DFT results

formula	case	functional	remark	O 1s BE shift (initial state only) vs. mean O BE of the defect-free film [eV]	initial-state contribution to the O 1s binding energy shift, referenced to the same atom with no defect present [eV]
amorphous In-Zn oxide (In:Zn = 5:1)	O atom (bonded to 3 In and 1 Zn; 2.88 Å from the defect) at interstitial H (charge -1; as a hydroxyl; nearest metals In at 2.4 Å, Zn at 2.5 Å, In at 2.7 Å, In at 2.9 Å and In at 2.9 Å)	DFT (r2SCAN)	not checked against measurements; a learned potential made the glass; it may ionize in a larger cell; metals trap two of the electrons, and in HSE06 such forms are almost never as stable as charge +1; without the cell's charged background, about 0.2 eV higher per unit of positive charge; with the core hole its sign may differ	-0.10	-0.22
amorphous In-Zn oxide (In:Zn = 1:2)	O atom (bonded to 1 In and 3 Zn; 3.40 Å from the defect) at an O vacancy (charge 0; the missing O was bonded to 2 In and 2 Zn; nearest metals In at 1.5 Å, Zn at 1.9 Å, Zn at 2.4 Å, In at 2.5 Å and Zn at 2.9 Å)	DFT (r2SCAN)	not checked against measurements; a learned potential made the glass; includes a lasting rearrangement of the glass; with the core hole its sign may differ	0.04	0.12
amorphous In-Ga-Zn oxide (In:Ga:Zn = 1:4:1)	O atom (bonded to 3 Ga; 3.44 Å from the defect) at interstitial H (charge -1; as H on metal; nearest metals Zn at 1.7 Å, Zn at 1.7 Å, Ga at 2.6 Å, Ga at 3.1 Å and In at 3.3 Å)	DFT (r2SCAN)	not checked against measurements; a learned potential made the glass; usually not the lowest form at this charge; without the cell's charged background, about 0.2 eV higher per unit of positive charge; with the core hole its sign may differ	0.55	0.06
amorphous oxide with a metal composition of In:Ga:Zn = 2:3:1	O atom (bonded to 2 In and 1 Ga; 3.18 Å from the defect) at interstitial H (charge +1; as a hydroxyl; nearest metals Ga at 2.5 Å, In at 2.6 Å, In at 2.6 Å, In at 2.8 Å and Zn at 3.2 Å)	DFT (r2SCAN)	not checked against measurements; a learned potential made the glass; includes a lasting rearrangement of the glass; without the cell's charged background, about 0.2 eV higher per unit of positive charge; with the core hole its sign may differ	-0.14	0.05
amorphous oxide with a metal composition of In:Ga:Zn = 2:1:3	O atom (bonded to 2 In and 2 Zn; 2.67 Å from the defect) at interstitial H (charge +1; as a hydroxyl; nearest metals Zn at 2.4 Å, Zn at 2.4 Å, In at 2.5 Å, In at 2.6 Å and In at 2.7 Å)	DFT (r2SCAN)	not checked against measurements; a learned potential made the glass; without the cell's charged background, about 0.2 eV higher per unit of positive charge; with the core hole its sign may differ	0.06	0.04
amorphous In-Zn oxide (In:Zn = 1:5)	O atom (bonded to 1 In and 2 Zn; 3.53 Å from the defect) at an O vacancy (charge +2; the missing O was bonded to 1 In and 3 Zn; nearest metals Zn at 1.7 Å, Zn at 1.9 Å, Zn at 2.5 Å, In at 2.7 Å and Zn at 3.3 Å)	DFT (r2SCAN)	not checked against measurements; a learned potential made the glass; includes a lasting rearrangement of the glass; without the cell's charged background, about 0.2 eV higher per unit of positive charge; with the core hole its sign may differ	-0.13	-0.14
amorphous indium gallium oxide with an atomic In:Ga ratio of 1:5	O atom (bonded to 2 In and 2 Ga; 3.39 Å from the defect) at an O vacancy holding one H (charge -1; as H on metal; the missing O was bonded to 1 In and 2 Ga; nearest metals Ga at 1.7 Å, In at 1.8 Å, Ga at 2.2 Å, Ga at 3.2 Å and Ga at 3.3 Å)	DFT (r2SCAN)	not checked against measurements; a learned potential made the glass; metals trap two of the electrons, and in HSE06 such forms are almost never as stable as charge +1; without the cell's charged background, about 0.2 eV higher per unit of positive charge; with the core hole its sign may differ	-0.19	0.09
amorphous indium zinc oxide with an atomic In:Zn ratio of 2:1	O atom (bonded to 3 In; 3.10 Å from the defect) at an O vacancy (charge 0; the missing O was bonded to 3 In and 1 Zn; nearest metals In at 1.6 Å, In at 2.1 Å, In at 2.4 Å, Zn at 2.7 Å and In at 3.7 Å)	DFT (r2SCAN)	not checked against measurements; a learned potential made the glass; it may ionize in a larger cell; with the core hole its sign may differ	-0.10	0.03
amorphous indium zinc oxide with an atomic In:Zn ratio of 1:1	O atom (bonded to 1 In and 3 Zn; 2.84 Å from the defect) at interstitial H (charge -1; as a hydroxyl; nearest metals Zn at 2.5 Å, Zn at 2.6 Å, Zn at 2.7 Å, In at 2.9 Å and Zn at 3.2 Å)	DFT (r2SCAN)	not checked against measurements; a learned potential made the glass; it may ionize in a larger cell; metals trap two of the electrons, and in HSE06 such forms are almost never as stable as charge +1; without the cell's charged background, about 0.2 eV higher per unit of positive charge; with the core hole its sign may differ	-0.02	-0.28
amorphous In-Ga oxide (In:Ga = 1:2)	O atom (bonded to 3 Ga; 3.87 Å from the defect) at interstitial H (charge +1; as a hydroxyl; nearest metals Ga at 2.3 Å, Ga at 2.4 Å, In at 2.8 Å, Ga at 3.0 Å and Ga at 3.0 Å)	DFT (r2SCAN)	not checked against measurements; a learned potential made the glass; without the cell's charged background, about 0.2 eV higher per unit of positive charge; with the core hole its sign may differ	0.56	0.34
amorphous oxide with a metal composition of In:Ga:Zn = 1:2:1	O atom (bonded to 1 In, 1 Ga and 2 Zn; 3.60 Å from the defect) at an O vacancy with one H 2.3 Å away (charge -1; as H on metal; the missing O was bonded to 1 In, 2 Ga and 1 Zn; the metals nearest to the vacant site are Ga at 1.6 Å, In at 1.7 Å, Ga at 2.5 Å, Zn at 2.6 Å and In at 3.7 Å)	DFT (r2SCAN)	not checked against measurements; a learned potential made the glass; metals trap two of the electrons, and in HSE06 such forms are almost never as stable as charge +1; without the cell's charged background, about 0.2 eV higher per unit of positive charge; with the core hole its sign may differ	0.41	0.20
amorphous oxide with a metal composition of In:Ga:Zn = 10:1:1	O atom (bonded to 3 In; 2.71 Å from the defect) at an O vacancy (charge 0; the missing O was bonded to 4 In; nearest metals In at 1.5 Å, In at 1.9 Å, In at 2.4 Å, In at 2.6 Å and In at 3.7 Å)	DFT (r2SCAN)	not checked against measurements; a learned potential made the glass; includes a lasting rearrangement of the glass; with the core hole its sign may differ	-0.38	0.28
amorphous gallium zinc oxide with an atomic Ga:Zn ratio of 1:1	O atom (bonded to 1 Ga and 3 Zn; 3.48 Å from the defect) at interstitial H (charge -1; as H on metal; nearest metals Zn at 1.6 Å, Zn at 2.0 Å, Zn at 3.2 Å, Ga at 3.2 Å and Zn at 3.5 Å)	DFT (r2SCAN)	not checked against measurements; a learned potential made the glass; usually not the lowest form at this charge; without the cell's charged background, about 0.2 eV higher per unit of positive charge; with the core hole its sign may differ	0.14	-0.03
amorphous Ga-Zn oxide (Ga:Zn = 5:1)	O atom (bonded to 2 Ga and 1 Zn; to 3 Ga and 1 Zn without the defect; 3.62 Å from the defect) at an O vacancy (charge +2; the missing O was bonded to 3 Ga; nearest metals Ga at 2.2 Å, Ga at 2.5 Å, Ga at 2.6 Å, Ga at 3.1 Å and Zn at 3.1 Å)	DFT (r2SCAN)	not checked against measurements; a learned potential made the glass; without the cell's charged background, about 0.2 eV higher per unit of positive charge; with the core hole its sign may differ	-0.22	-0.28
amorphous indium gallium oxide with an atomic In:Ga ratio of 2:1	O atom (bonded to 2 In and 1 Ga; 3.37 Å from the defect) at an O vacancy holding two H (charge 0; as two H on metals; the missing O was bonded to 2 In and 2 Ga; nearest metals Ga at 2.0 Å, Ga at 2.0 Å, In at 2.6 Å, In at 2.6 Å and Ga at 3.5 Å)	DFT (r2SCAN)	not checked against measurements; a learned potential made the glass; with the core hole its sign may differ	-0.71	0.00
amorphous gallium zinc oxide with an atomic Ga:Zn ratio of 1:5	O atom (bonded to 1 Ga and 3 Zn; 3.23 Å from the defect) at an O vacancy holding two H (charge 0; as two H on metals; the missing O was bonded to 1 Ga and 3 Zn; nearest metals Ga at 1.8 Å, Zn at 2.0 Å, Zn at 2.7 Å, Zn at 2.8 Å and Zn at 3.1 Å)	DFT (r2SCAN)	not checked against measurements; a learned potential made the glass; with the core hole its sign may differ	0.13	0.01